First-principles data

HISS gives the (10-11) face of Nb<sub>6</sub>Ru<sub>7</sub> (space group R-3m) (thickness t = 13.1 Å) (remark: doubtful: it includes the strain energy of another functional's geometry) a surface energy of 2.45 J/m².
HSEsol predicts that CuBi<sub>3</sub>O<sub>6</sub> (space group P2/m) has a calculated band-gap energy of 1.40 eV.